DFT results

Q: What does LDA give for tetragonal CsTlI₂Br (#123) (remark: doubtful: the cell and its end members may not have kept one structure)?
A: The energy of mixing from CsTlBr3 and CsTlI3 in the Pm-3m structure is 2.700 meV/atom.